Calculated properties

Pb3Ge2Te5 (#166) by GGA-PBEsol -> lattice parameter along the a axis 4.383 Å, lattice constant c 54.44 Å, density 7.728 g cm⁻³, mean distance to the closest neighbouring atom 3.072 Å
In3Ga2AlP6 (#21) by GGA-PBEsol -> formation enthalpy -0.32 eV/atom
NbWO4 (#65), shear strain of +6.75% between the [001] and [100] directions by GGA-PBEsol -> mean distance to the closest neighbouring atom 1.994 Å, shortest bond length from O to its first coordination sphere 1.961 Å, maximum first-shell bond length around oxygen 2.092 Å
Sr2BiNbO6 (P4/mmm) by GGA-PBEsol -> DOS near EF (about ±0.2 eV) 0.131 states/eV per atom